Q: What does B3LYP-D4/C-PCM with no outer waters give for the aqueous species Mo(OH)3(H2O)3⁺ (distorted octahedral, triplet)?
A: The shortest bond length from Mo to hydroxide is 1.906 Å, the longest bond length from Mo to hydroxide is 1.944 Å, the shortest bond length from Mo to water is 2.149 Å and the longest bond length from Mo to water is 2.301 Å.